When PbZrO₃ (space group Amm2) is calculated with DFT-PBEsol, the hole eff. mass (directional harmonic avg.) is 0.575 m_e.